Formula	Method	Spacing [Å]
Ag (001) deposited on β-YF3-type YF3 (001)	r²SCAN+rVV10	2.28